Calculated properties

| Formula | Space group | Theory | Magnetic moment per atom [μB/atom] |
|---|---|---|---|
| Ba₄Ge₄H | P2₁/m | r2SCAN+rVV10 | 0.00 |
| OsZn₂H₆ | R3̄ | r²SCAN | 0.00 |
| InAlI₄ | I4̄ | r2SCAN+rVV10 | 0.00 |
| K2NiF4-type Rb₂CdCl₄ | - | r2SCAN+rVV10 | 0.00 |
| BaSrF4 | P4/nmm | r2SCAN+rVV10 | 0.00 |
| LiLu₂Pd | Fm3̄m | r²SCAN | 0.00 |
| GeSi₄O(AsO₄)₆ | R3̄ | r²SCAN | 0.00 |
| ThO2 | Pnma | HSE06 | 0.00 |